Computed values

With r2SCAN+rVV10, we obtain for a free-standing (-111) film of 6 cation layers cut from monoclinic (P21/c) ZrO2 (bare, doped with 2 Ga for Zr and 1 O vacancy per 44 Å² cell, dopants in the outermost cation layer) (remark: not checked against measurements) a mean change on doping in the bond vectors of cation layer 1 (counted from the face near the dopants) of 0.64 Å, a mean change on doping in the bond vectors of cation layer 2 (counted from the face near the dopants) of 0.26 Å, a mean change on doping in the bond vectors of cation layer 3 (counted from the face near the dopants) of 0.14 Å, a mean change on doping in the bond vectors of cation layer 4 (counted from the face near the dopants) of 0.08 Å, a mean change on doping in the bond vectors of cation layer 5 (counted from the face near the dopants) of 0.05 Å and a mean change on doping in the bond vectors of cation layer 6 (counted from the face near the dopants) of 0.04 Å. With r2SCAN ΔSCF on r2SCAN+rVV10 geometries, we obtain for a surface Ta atom (bonded to 5 N, and to O of the adsorbate; 0.6 Å below the adsorbate-free surface's top heavy atom) beside intact adsorbed AlMe2(OiPr) on clean cubic TaN(100) in a distorted geometry (adsorbed at an areal density of 0.65/nm²) (remark: its lab check passed, but had no case like this; the thin slab distorts; the surface is metastable, as it has a lower form; the slab is probably too thin, so it may be 0.4 eV off) a core-level Ta 4f7/2 binding-energy shift (relative to the substrate's own line) of -0.02 eV, an initial-state part of the Ta 4f7/2 shift (relative to the substrate's own line) of -0.15 eV and a final-state (screening) part of the Ta 4f7/2 shift (relative to the substrate's own line) of 0.13 eV. With rev-vdW-DF2, we obtain for the reaction CF3C(O)O* → CF2C(O)O* + F* on Ir(111) precovered with 5.8 O per nm² (1.03 nm² cell) (remark: this method missed its lab check on clean surfaces' barriers) an activation barrier from the adsorbed reactant of 2.16 eV, a reverse activation barrier from the separately adsorbed products of 1.52 eV and an energy of the transition state less that on the clean surface, both relative to the gas of 0.77 eV. With HSE06-D3(BJ)//r2SCAN+rVV10, we obtain for the reaction O-Si(SiCl3)Cl2* + OH → O-Si(SiCl3)Cl(OH)* + Cl (ligand's substitution by a radical; following O-H* + Si2Cl6 → O-Si(SiCl3)Cl2* + HCl; the grafted Si is bonded to one O of the surface; SiCl3 = trichlorosilyl) on α-cristobalite SiO2(101) with 4.9 single silanols per nm² (1.63 nm² cell) (remark: not checked against measurements; a barrierless path may exist) an activation barrier (from the adsorbed state) of 0.05 eV, a transition-state energy (relative to the separated reactants) of -0.08 eV, a reverse barrier (from the adsorbed products) of 0.84 eV and an overall barrier (largest rise from any state to a later one, desorption included) of 0.21 eV. With r2SCAN+rVV10, we obtain for (0001)-oriented wurtzite Al₀.₇₅Y₀.₂₅N between short-circuited zirconium-terminated ZrN(111) electrodes (film thickness 8 cation layers, ordered zigzag chains of the minor cation, B1-ZrN constrained to the film's in-plane lattice, abrupt junctions, one domain, polarization away from the junction considered) (remark: not checked against measurements) an areal density of contacts from the film's N to the electrode's Zr of 32.2 per nm², a shortest length of contacts from the film's N to the electrode's Zr of 2.36 Å, a mean length of contacts from the film's N to the electrode's Zr of 2.52 Å, an areal density of contacts from the film's Al to the electrode's Zr of 24.2 per nm², a shortest length of contacts from the film's Al to the electrode's Zr of 2.97 Å and a mean length of contacts from the film's Al to the electrode's Zr of 2.99 Å. With DD-r2SCAN, we obtain for the F interstitial neighboring Si-site vanadium in 4H-silicon carbide in P6₃mc (charge-state-specific ground-state geometry) (remark: not checked against measurements) a relaxation volume (charge 0) of 10.4 Å³, a slope of the formation energy with tensile biaxial strain in the (001) plane (charge 0) of -288 meV/%, a slope of the formation energy with tensile strain under uniaxial stress along [100] (charge 0, minimum over orientations) of -120 meV/% and a slope of the formation energy with tensile strain under uniaxial stress along [100] (charge 0, maximum over orientations) of -105 meV/%. With PBEsol ΔSCF on r2SCAN+rVV10 geometries, we obtain for an O atom (bonded to H and C, and to Al of the surface) of intact adsorbed MeOH on bare a-Al₂O₃ (adsorbed at an areal density of 0.90/nm²) (remark: one small patch, and a learned potential made the glass; at best metastable, as a reacted form is lower) a core-level O 1s binding energy (from the vacuum level of the adsorbate-free surface, calibrated to one measured line) of 540.97 eV and a core-level O 1s binding-energy shift (relative to the substrate's own line) of 4.08 eV. Calculations on the O-O pair (O off-centre on a vacant Ni site) in nickel monosilicide (NiSi) in Pnma (MnP type structure, 96-site supercell, 2.50 Å apart, on lattice sites 2.65 Å apart, sharing no host neighbours, each O beside 3 Si) with r2SCAN (remark: not checked against measurements; may include binding to the vacancy beside O) yield a binding energy (positive if they attract) of 1.659 eV.